Calculated properties

- Ga2SeS (space group P2/m), uniaxial strain ∥ [010]: -1%: PBE0 theoretical band gap 2.73 eV
- C3IN (space group P21/m), fixed C3BrN cell: HSE06+D3 theoretical band gap 4.08 eV
- NaAgTe (space group Cmme): PBEsol theoretical band gap 1.77 eV
- PbSnS2 (space group Amm2): r2SCAN+SOC theoretical band gap 0.66 eV [measured: PbSnS2 (Pnma): optical gap = 1.05 eV]
- Mn3CoNi4 (space group I4/mmm), fixed Mn3PtNi4 cell: PBEsol theoretical band gap 0.00 eV
- V5W3Pd4 (space group Imm2): HISS theoretical band gap 0.00 eV
- Pb3ZnSe3Te (space group Pm): HSE06 theoretical band gap 1.38 eV
- C6H6N2O2Te (space group P-1), +2% isotropic strain within the (001) plane: AK13 theoretical band gap 2.46 eV
- CaLi2SiTe4 (space group I-42m): HSE06 theoretical band gap 1.06 eV
- Cu6Hf2TiAs6 (space group P-31m): HSE06 theoretical band gap 0.00 eV
- C9H9NO2 (space group P-1): rVV10 theoretical band gap 2.67 eV
- Pb2HgS2Te (space group I-4m2): PBEsol0 theoretical band gap 1.45 eV